Simulation summary

Compound	Space group	System	lab value	Method	Remark	Result
rock-salt CaO	Fm-3m	-	band gap = 7.0 eV	r2SCAN+rVV10	-	calculated band gap 4.16 eV
Ba4Nb3O10	I4/mmm, no. 139	-	-	r2SCAN, for its lowest face	-	surface energy 0.48 J/m²
Mn2Fe3Ga3	Pmmm	-	-	DFT-r2SCAN	-	net magnetic moment 1.69 μB/atom
Zn17W18MoN36	P-3m1	-	-	DFT-r2SCAN	-	density 11.71 g/cm³; energy above competing phases 67 meV/atom; cohesive energy 5.20 eV/atom; states at Fermi level 0.09 per eV per atom
Pd2Se3	Pmmn, no. 59	-	-	DFT-r2SCAN	-	volume 24.9 Å³/atom
BaLaAuS3	Cmcm, no. 63	-	-	DFT-r2SCAN	-	shear modulus 21 GPa; Young's modulus 54 GPa
CsMo3O9	C2/m, no. 12	-	-	DFT-r2SCAN	-	bulk modulus 40 GPa
Ti8ON4	R-3m	-	-	DFT-r2SCAN	-	density 5.07 g/cm³; energy above competing phases 37 meV/atom; cohesive energy 6.29 eV/atom; states at Fermi level 0.52 per eV per atom
AlB2-type tantalum diboride	-	-	linear thermal expansion coefficient = 8.5 10⁻⁶/K	r2SCAN, quasi-harmonic to first order	-	mean linear thermal expansion at 300 K by r2SCAN 7.2 10⁻⁶/K; mean linear thermal expansion from 300 to 1000 K by r2SCAN 8.8 10⁻⁶/K; mean Grüneisen parameter at 300 K by r2SCAN 2.16; thermal pressure coefficient at 300 K by r2SCAN 6.57 MPa/K
Sc2Ti3Si4	Pnma, no. 62	(1 2 0)-oriented surface	-	DFT-r2SCAN	-	work function 3.96 eV
NaGeSbO5	C2/c, no. 15	(1 0 0)-oriented surface	-	r2SCAN+rVV10	about 0.8 eV more on a face of like energy	semilocal ionisation energy 7.63 eV; semilocal electron affinity 4.54 eV
AgPtPS2	P21/c, no. 14	-	-	a calculation of effective masses (r2SCAN on HSE06's structure, without spin-orbit coupling)	-	distance from the electrons' edge to the other spin's 0.00 eV; electrons' distance to the next band at their edge 0.39 eV; holes' least distance to the next band, among the states near their edge 0.00 eV; hole mass in the lightest direction 1.28 mₑ; hole mass in the heaviest direction 4.48 mₑ; distance from the holes' edge to the other spin's 0.00 eV
YMnSi	P4/nmm, no. 129	-	-	DFT-r2SCAN	-	bulk modulus 86 GPa
hexagonal Mg2Ni	P6222	-	-	DFT-r2SCAN	-	bulk modulus 71 GPa
Ba8MgNi7F32	P1, no. 1	-	-	r2SCAN+U	-	bulk modulus 62 GPa
Cu5S4	I-42m, no. 121	(1 1 4)-oriented surface	-	DFT-r2SCAN	-	surface energy 0.54 J/m2